{"compound": "oxidation of the Si–H bond in SiF₃-H by peracetic acid in aqueous solution", "system": "3 further explicit waters, etchant at 1 mol/L, multistep oxidation", "method": "LC-ωPBE-D3(BJ)/SMD//B3LYP-D4", "remark": "this method missed its lab check; B3LYP-D4 and ωB97M-V disagree, so the saddle may be misplaced", "Gibbs free energy of activation ΔG‡ at 25 °C for the greatest climb from the reactants or any previously reached minimum [kJ/mol]": 91.8, "base-10 logarithm of the per-bond Eyring rate in s⁻¹ at 25 °C and an etchant concentration of 1 mol L⁻¹": -3.3}
{"compound": "acid hydrolysis of the Si–C bond in Si(CH₂SiH₃)(OH)₂-CH₂SiH₃ (a cluster model of SiC or SiCO) by H₃O⁺ in aqueous solution", "system": "3 further explicit waters, etchant at 1 mol/L, direct path with no adduct", "method": "r2SCAN-D4/SMD//B3LYP-D4", "remark": "this method missed its lab check; a lower path may exist; probably too high, as the hydronium must stay beside the bond", "Gibbs free energy of activation ΔG‡ at 25 °C for the greatest climb from the reactants or any previously reached minimum [kJ/mol]": 148.1, "base-10 logarithm of the per-bond Eyring rate in s⁻¹ at 25 °C and an etchant concentration of 1 mol L⁻¹": -13.2}
{"compound": "the aqueous cleavage of the As-O bond of As(OH)2-OAs(OH)2 (a cluster model of the native oxide of a III-V compound of As) by acid hydrolysis with H3O⁺", "system": "3 further explicit waters, etchant at 1 mol/L, associative path", "method": "ωB97M-V/SMD//B3LYP-D4", "remark": "this method missed its lab check; probably too high, as the hydronium must stay beside the bond", "Gibbs free energy of activation ΔG‡ at 25 °C for the greatest climb from the reactants or any previously reached minimum [kJ/mol]": 57.8, "base-10 logarithm of the per-bond Eyring rate in s⁻¹ at 25 °C and an etchant concentration of 1 mol L⁻¹": 2.7, "log_10 of the per-bond second-order Eyring rate constant (M⁻¹ s⁻¹) at 25 °C in the dilute limit": 2.7}
{"compound": "aqueous cleavage of the Si-O bond of Si(CH3)(OH)2-OSiH3 (a cluster model of a low-k organosilicate) by water (helped by NH4⁺)", "system": "3 further explicit waters, etchant at 1 mol/L, associative path", "method": "ωB97M-V/SMD//B3LYP-D4", "remark": "this method missed its lab check", "Gibbs free energy of activation ΔG‡ at 25 °C for the greatest climb from the reactants or any previously reached minimum [kJ/mol]": 113.6, "base-10 logarithm of the per-bond Eyring rate in s⁻¹ at 25 °C and an etchant concentration of 1 mol L⁻¹": -7.1, "log_10 of the per-bond second-order Eyring rate constant (M⁻¹ s⁻¹) at 25 °C in the dilute limit": -7.1}
{"compound": "Si-N bond scission by aqueous HF in Si(NH₂)₂F-NHSiH₃ (a model cluster for Si3N4)", "system": "6 further explicit waters, etchant at 1 mol/L, an alternative to the lowest path found, associative path", "method": "LC-ωPBE-D3(BJ)/SMD//B3LYP-D4", "remark": "this method missed its lab check; ωB97M-V's Si-N barriers are far below those from measured etch rates", "Gibbs free energy of activation ΔG‡ at 25 °C for the greatest climb from the reactants or any previously reached minimum [kJ/mol]": 60.2}
{"compound": "F⁻-induced Si–N bond scission in the SiCN model cluster Si(OH)₃-NHCH₃ in water", "system": "3 further explicit waters, etchant at 1 mol/L, an alternative to the lowest path found, associative path", "method": "r2SCAN-D4/SMD//B3LYP-D4", "remark": "this method missed its lab check; ωB97M-V's Si-N barriers are far below those from measured etch rates", "Gibbs free energy of activation ΔG‡ at 25 °C for the greatest climb from the reactants or any previously reached minimum [kJ/mol]": 42.2}
{"compound": "the aqueous cleavage of the Si-O bond of Si(OH)2(O⁻)-OSiH3 (a cluster model of SiO2 in an alkali) by acid hydrolysis with H3O⁺", "system": "3 further explicit waters, etchant at 1 mol/L, associative path", "method": "r2SCAN-D4/SMD//B3LYP-D4", "remark": "this method missed its lab check", "Gibbs free energy of activation ΔG‡ at 25 °C for the greatest climb from the reactants or any previously reached minimum [kJ/mol]": 66.6, "base-10 logarithm of the per-bond Eyring rate in s⁻¹ at 25 °C and an etchant concentration of 1 mol L⁻¹": 1.1}
{"compound": "Si–N bond scission by aqueous HF/CH3COOH in the SiN_x model cluster Si(OH)₃-NH₂", "system": "3 further explicit waters, etchant at 1 mol/L, its parts already together, associative path", "method": "r2SCAN-D4/SMD//B3LYP-D4", "remark": "this method missed its lab check; ωB97M-V's Si-N barriers are far below those from measured etch rates", "Gibbs free energy of activation ΔG‡ at 25 °C for the greatest climb from the reactants or any previously reached minimum [kJ/mol]": 14.2, "base-10 logarithm of the per-bond Eyring rate in s⁻¹ at 25 °C and a pre-associated etchant concentration of 1 mol L⁻¹": 10.3}
{"compound": "F⁻-mediated aqueous Si–N bond hydrolysis in the Si(NH₂)₂(OH)-NHSiH₃ cluster model of SiN_x", "system": "3 further explicit waters, etchant at 1 mol/L, associative path", "method": "ωB97M-V/SMD//B3LYP-D4", "remark": "this method missed its lab check; ωB97M-V's Si-N barriers are far below those from measured etch rates", "Gibbs free energy of activation ΔG‡ at 25 °C for the greatest climb from the reactants or any previously reached minimum [kJ/mol]": 75.6, "base-10 logarithm of the per-bond Eyring rate in s⁻¹ at 25 °C and an etchant concentration of 1 mol L⁻¹": -0.5, "log_10 of the per-bond second-order Eyring rate constant (M⁻¹ s⁻¹) at 25 °C in the dilute limit": -0.5}
{"compound": "aqueous cleavage of the Si-N bond of SiCl(OH)2-NHSiH3 (a cluster model of nitride with leftover Cl) by water", "system": "3 further explicit waters, in pure water, associative path", "method": "ωB97M-V/C-PCM//B3LYP-D4", "remark": "this method missed its lab check; ωB97M-V's Si-N barriers are far below those from measured etch rates", "Gibbs free energy of activation ΔG‡ at 25 °C for the greatest climb from the reactants or any previously reached minimum [kJ/mol]": 60.5, "log10(k_Eyring/s⁻¹) per bond at 25 °C in pure water": 2.2}
{"compound": "the aqueous cleavage of the Si-Ge bond of Si(GeH3)3-GeH3 (a cluster model of SiGe) by water", "system": "3 further explicit waters, in pure water, an alternative to the lowest path found, associative path", "method": "ωB97M-V/SMD//B3LYP-D4", "remark": "this method missed its lab check; ωB97M-V's barriers for Ge and SiGe are far above those from measured etch rates", "Gibbs free energy of activation ΔG‡ at 25 °C for the greatest climb from the reactants or any previously reached minimum [kJ/mol]": 143.9}
{"compound": "the aqueous oxidation of the Si-Si bond of SiH2(OH)-SiH2BH3⁻ (a cluster model of boron-doped silicon) by HO2⁻", "system": "3 further explicit waters, etchant at 1 mol/L, multistep oxidation", "method": "ωB97M-V/SMD//B3LYP-D4", "remark": "this method missed its lab check; continuum solvation is poor at so high a charge", "Gibbs free energy of activation ΔG‡ at 25 °C for the greatest climb from the reactants or any previously reached minimum [kJ/mol]": 53.9, "base-10 logarithm of the per-bond Eyring rate in s⁻¹ at 25 °C and an etchant concentration of 1 mol L⁻¹": 3.3, "log_10 of the per-bond second-order Eyring rate constant (M⁻¹ s⁻¹) at 25 °C in the dilute limit": 3.3}
{"compound": "H₃PO₄-induced splitting of Si(OH)₃-OSi(OH)₃ (SiO₂ model cluster) at its Si–O bond under aqueous conditions", "system": "3 further explicit waters, etchant at 1 mol/L, an alternative to the lowest path found, associative path", "method": "LC-ωPBE-D3(BJ)/SMD//B3LYP-D4", "remark": "this method missed its lab check", "Gibbs free energy of activation ΔG‡ at 25 °C for the greatest climb from the reactants or any previously reached minimum [kJ/mol]": 74.1}
{"compound": "Si–O bond cleavage in SiH₂(OSiH₃)–OSiH₃ (hydrogen silsesquioxane cluster model) by HF with H₃O⁺ in aqueous solution", "system": "3 further explicit waters, etchant at 1 mol/L, its parts already together, associative path", "method": "r2SCAN-D4/SMD//B3LYP-D4", "remark": "this method missed its lab check", "Gibbs free energy of activation ΔG‡ at 25 °C for the greatest climb from the reactants or any previously reached minimum [kJ/mol]": 62.9, "base-10 logarithm of the per-bond Eyring rate in s⁻¹ at 25 °C and a pre-associated etchant concentration of 1 mol L⁻¹": 1.8}
{"compound": "the aqueous cleavage of the Si-Si bond of Si(SiH3)2(OH)-SiH3 (a cluster model of silicon) by HF", "system": "3 further explicit waters, etchant at 1 mol/L, associative path", "method": "ωB97M-V/C-PCM//B3LYP-D4", "remark": "this method missed its lab check", "Gibbs free energy of activation ΔG‡ at 25 °C for the greatest climb from the reactants or any previously reached minimum [kJ/mol]": 105.5, "base-10 logarithm of the per-bond Eyring rate in s⁻¹ at 25 °C and an etchant concentration of 1 mol L⁻¹": -5.7}
{"compound": "aqueous cleavage of the Si-N bond of Si(NH2)-NH at a corner of the cage Si4(NH)6, whose other corners bear H (a cluster model of silicon nitride) by water", "system": "3 further explicit waters, in pure water, an alternative to the lowest path found, direct path with no adduct", "method": "LC-ωPBE-D3(BJ)/SMD//B3LYP-D4", "remark": "this method missed its lab check; ωB97M-V's Si-N barriers are far below those from measured etch rates", "Gibbs free energy of activation ΔG‡ at 25 °C for the greatest climb from the reactants or any previously reached minimum [kJ/mol]": 82.1}